Computed values

rev-vdW-DF2 predicts that a 2D slab of zirconium ditelluride (ZrTe2) (space group P63mc) (1 ML) has a D(E) averaged from about 0.2 eV below to about 0.2 eV above EF of 0.338 states/eV per atom.